DFT results

| Compound | Case | Theory | Remark | E_B(Hf 4f7/2) (adsorbate-free surface E_vac = 0, calibrated to one experimental line) [eV] |
|---|---|---|---|---|
| OH-terminated m-HfO₂(1̄11) (terminal OH: 2.3 nm⁻², bridging OH: 2.3 nm⁻²) | surface Hf atom (bonded to 6 O, and to O of the adsorbate; 1.5 Å below the adsorbate-free surface's top heavy atom; one of 2 alike) beside the adsorbed product of the step O-H* + Hf(OtBu)4 → O-Hf(OtBu)3* + tBuOH, at a coverage of 0.76/nm² | HSE06 ΔSCF on r2SCAN+rVV10 geometries | its lab check passed, but had no case like this; its calibration, in a metal, may not carry over; the product may have lower forms; less sure for a transition metal in a compound | 21.55 |